Computed values

W₆AgLa₆Ca₂Ba₆O₃₆ in P1̄ / r²SCAN+U+rVV10 (remark: the magnetic order is undecided) / magnetic moment: 0.02 Bohr magnetons per atom
AlCoW₆Ta₂ in Pmma / r2SCAN / magnetic moment: 0.00 Bohr magnetons per atom
Ga₂Pt₃GeSi₃ in Pcca / r2SCAN / magnetic moment: 0.00 Bohr magnetons per atom
W₂TeSe₃ in Pm / r²SCAN+rVV10 / magnetic moment: 0.00 Bohr magnetons per atom
Cr₄O₅F₂ in P1 / r²SCAN+U+rVV10 / magnetic moment: 0.00 Bohr magnetons per atom
Ru₃GdKGeSi₂ in P4/nmm / r2SCAN (remark: the magnetic order is undecided) / magnetic moment: 0.89 Bohr magnetons per atom
CrMn₇Co₈S₁₆ in P2 / r2SCAN / magnetic moment: 0.47 Bohr magnetons per atom
AlMn₂BiPbO₈ in C2/m / r²SCAN+U+rVV10 / magnetic moment: 0.00 Bohr magnetons per atom